DFT results

When bulk Al2S3 (P61) is measured, the band gap is 4.1 eV. According to PW91, a (10-10) slab of Al₂S₃ in R-3c, no. 167 (5.2 Å film) has a computed smallest direct gap of 3.073 eV.